## Ca$_2$AgGaN in P2$_1$/m
r2SCAN+SOC results
density of states within about 0.2 eV of the Fermi energy: 0.297 states/eV per atom

## MgPbS2 in R-3m, (11-20) surface, 5.8 Å film
r2SCAN+rVV10 results
calculated band gap: 0.62 eV

## Zr$_2$Pt$_3$Si$_4$ in P2$_1$/c, neutral Si on the Pt site (7-fold site), 36-atom simulation cell
PBEsol results
density of states within about 0.4 eV of the Fermi energy: 0.348 states/eV per atom

## BiSbAsP in P1
MACE-MPA-0 (machine-learned potential) results
speed of sound (shear waves, polycrystal): 1.476 km/s
Debye characteristic temperature from elastic data: 163.9 K

## Cs2PoI6 in Fm-3m, (111) surface, 13.5 Å film
r²SCAN results
VBM depth below vacuum: 6.08 eV

## CdSiN$_2$ in Pna2$_1$, C dopant on a N site (site 2 of 2), substitution level 1/16
HISS results
calculated energy gap between occupied and unoccupied states: 1.836 eV
net spin magnetisation per cell: 1 μ_B
maximum spin magnetic moment on a single atom: 0.417 μ_B

## ZnGa$_2$O$_4$ spinel, Ir dopant on a Zn site, substitution level 1/4
vdW-DF-C09 results
net spin magnetisation per cell: 3 μ_B
maximum spin magnetic moment on a single atom: 2.148 μ_B

## Ti6Ga2As in P-62m, (10-10) surface, 18.1 Å film
PBEsol results
density of states within about 0.2 eV of the Fermi energy: 1.024 states/eV per atom

## BaFe$_2$C$_2$ in I4/mmm
HSE06 results
density of states within about 0.4 eV of the Fermi energy: 0.388 states/eV per atom

## (001) α-AgVO$_3$ surface, 7.9 Å slab
r2SCAN+D3(BJ) results
remark: doubtful: it includes the strain energy of another functional's geometry
surface energy per unit area: 0.63 J m⁻²

## GaAlAsSb in P3m1, neutral Al vacancy (next to 3 As and 1 Sb), 36-atom cell, from the pure elements
PBEsol results
ΔE$_f$: 2.87 eV

## Ni5Sn in Cmmm
HSE06 results
remark: doubtful: it includes the strain energy of another functional's geometry
enthalpy of formation: -0.12 eV/atom